First-principles data

Ti₃Fe₂Pd [P4/mmm] | r²SCAN | shear modulus: 59.0 GPa | Young's modulus: 155 GPa | Poisson ratio: 0.32 | density: 7.06 g/cm³ | hydrostatic bulk modulus: 140 GPa | universal anisotropy index: 0.02
Ba₃Si₄P₆ [P2₁/m] | r²SCAN | shear modulus: 34.5 GPa | Young's modulus: 85.7 GPa | Poisson ratio: 0.24 | density: 3.72 g/cm³ | hydrostatic bulk modulus: 53.9 GPa | universal anisotropy index: 0.47